Computed values

ε-Fe, +1.5% biaxial strain in the (0001) plane by GGA-PBE → density of states within about 0.2 eV of the Fermi level 1.282 states/eV per atom, mean Fermi velocity 3.516 10⁵ m/s, energy relative to the unstrained cell 8.252 meV/atom, mean in-plane stress, positive in tension 8.943 GPa
AuPtFe6 in P4/mmm, #123, +1.5% uniaxial strain along [110], other dimensions held by GGA-PBEsol → net moment 2.03 μB/atom
Co2PdB in Pnma, #62, on the lattice of FeCo2B by SCAN → net moment 0.69 μB/atom
GaInTeSe in P2/m, #10, +0.8% uniaxial strain along [001] by GGA-PBE → volume 26.6 Å³/atom
Cs2NaCoF6 in Fm-3m, -1% uniaxial strain along [111] by GGA-PBEsol → volume 16.1 Å³/atom
PbGe4Se3Te2 in R3m, #160, +2.4% biaxial strain in the (0001) plane by optB88-vdW → volume 28.5 Å³/atom
Nb3AlC2 in P63/mmc by optB88-vdW → density of states within about 0.4 eV of the Fermi level 0.297 states/eV per atom
δ1-MoN by r2SCAN meta-GGA → lowest optical phonon at the zone centre (negative if imaginary) 497.7 cm⁻¹
Sn2CuCo in P-3m1, #164 by WC → computed band gap 0.00 eV
D019 SnV3 in P6_3/mmc, #194, at 4 GPa by GGA-PBEsol → density of states within about 0.2 eV of the Fermi level 1.330 states/eV per atom
Pb2HfRuO6 in Fm-3m, +2.25% uniaxial strain along [110] by GGA-PBE → net moment 0.20 μB/atom
Ga3InPAs3 in Pmm2, #25, -3% uniaxial strain along [010] by GGA-PBE → volume 24.0 Å³/atom
NbVC2 in P-6, #174, on the lattice of TaNbC2 by r²SCAN+rVV10 → density of states within about 0.4 eV of the Fermi level 0.597 states/eV per atom
GeP, two-dimensional structure by SCAN → ionization energy 5.84 eV
cubic ZrSrO3 in Pm-3m, #221 by GW (G₀W₀@LDA) → computed smallest direct gap 5.527 eV
InI in P63/mmc by r2SCAN meta-GGA → energy relative to the Cmcm structure 114.3 meV/atom